monoclinic HfO2, Nb_Hf–F_i, charge -2, spin 1, about C1 symmetry, nucleus: Hf with 7 O at 2.03 to 2.35 Å and 1 F at 2.27 Å, 3.38 Å from the atom with the most spin by DD-PBE0 on HSE06 geometries (remark: hardly checked against measurements for such a metal; the isotropic part lacks core polarization) → isotropic hyperfine coupling constant of ¹⁷⁷Hf 5.27 MHz, ¹⁷⁷Hf dipolar HFC A_dip (A∥ = A_iso + 2A_dip) -0.14 MHz